Simulation summary

A pair made of C incorporated on the B sublattice and a vacancy on the B sublattice in cubic BN (charge +1, spin 3/2, about Cs symmetry, nucleus: B with 4 N at 1.53 to 1.58 Å, 1.53 Å from the atom with the most spin) was studied in HSE06 (remark: in a test radical the isotropic part was over 25% off the all-electron value), where its boron-11 hyperfine tensor eigenvalue closest to zero equals -4.48 MHz, its ¹¹B principal hyperfine component A2 (intermediate in magnitude) equals -7.37 MHz, its largest-magnitude principal value of the ¹¹B hyperfine tensor equals -8.12 MHz and its core-polarization contribution to the ¹¹B isotropic hyperfine coupling constant equals 0.57 MHz.